Simulation summary

| Crystal | Case | Functional | Remark | Transition level above valence band of amorphous ZrO2 (+2/+1) [eV] |
|---|---|---|---|---|
| an O vacancy with added F near the interface of amorphous ZrO2 on amorphous Al2O3 | 5.2 Å into the amorphous Al2O3 from interface 1 | HISS | one site in one model; a metastable level in HSE06; a nearby site is lower; a lower state of another sort isn't counted; the same calculation in HSE06 missed its lab check | 1.34 |